Computed values

According to LDA, MnRh (#221) has a Debye temperature from elastic constants of 446.8 K.